{"compound": "Mo2V2O11", "space_group": "R-3m, rhombohedral", "system": "-1.5% uniaxial strain along [0001], other dimensions held", "method": "PBE+D3(BJ)", "mean distance to the nearest neighbour [Å]": 1.772, "shortest distance from V to its first shell of neighbours [Å]": 1.803, "longest distance from V to its first shell of neighbours [Å]": 1.925}
{"compound": "TaSbF", "space_group": "P3m1, trigonal", "method": "PBE+D3(BJ)", "density [g/cm³]": 9.777, "mean distance to the nearest neighbour [Å]": 2.493, "lattice constant a [Å]": 3.036, "mean distance from the Sb site to its 3 nearest neighbours [Å]": 2.932}
{"compound": "Sn4FeMn", "space_group": "I422, tetragonal", "method": "DFT-PBEsol", "magnetic moment [μB per atom]": 0.66}
{"compound": "Co2Fe2N", "space_group": "P4/mmm, tetragonal", "system": "-3.6% biaxial strain in the (001) plane, other dimensions held", "method": "DFT-PBE", "density of states within about 0.2 eV of the Fermi level [states/eV per atom]": 0.991, "spin polarisation near the Fermi level [%]": -24.19, "largest spin moment on one atom [μB]": 2.065, "energy relative to the unstrained cell [meV/atom]": 45.82, "mean in-plane stress, positive in tension [GPa]": -20.49}
{"compound": "InAg4Y", "space_group": "F-43m, cubic", "system": "-1.5% biaxial strain in the (001) plane, other dimensions held", "method": "PET-MAD-S 1.6 (machine-learned potential)", "energy relative to the unstrained cell [meV/atom]": 5.418, "mean in-plane stress, positive in tension [GPa]": -2.974}
{"compound": "SnCdO2", "space_group": "P4mm, tetragonal", "system": "at 3 GPa", "method": "rev-vdW-DF2", "volume [Å³ per atom]": 15.9}
{"compound": "Ti4Si3Ge", "space_group": "P2/m, monoclinic", "method": "DFT-r2SCAN", "density of states within about 0.2 eV of the Fermi level [states/eV per atom]": 0.500}
{"compound": "CrOI", "system": "sheet", "method": "DFT-PBEsol", "remark": "not the ground state", "electron affinity [eV]": 4.38}